Computed values

amorphous HfO₂ with 6.7 OH/nm², trichloro(cyclopentadienyl)hafnium adsorbed on a full inhibitor layer of (dimethylamino)trimethylsilane (bound by SiMe3(NMe2) + H* → SiC3H9* + C2H7N; 2.5 per nm²), 1.19 nm² supercell
functional: transition-state theory on HSE06-D3(BJ)//r2SCAN+rVV10
remark: not checked against measurements; one patch of a glass that a learned potential made; with estimated vibrations
Ea(molecular desorption, 250 °C) in the Arrhenius rate law: 0.82 eV
150 °C rate constant for desorption as the intact molecule, as log10(k/s⁻¹): 7.9
250 °C rate constant for desorption as the intact molecule, as log10(k/s⁻¹): 9.8
350 °C rate constant for desorption as the intact molecule, as log10(k/s⁻¹): 11.1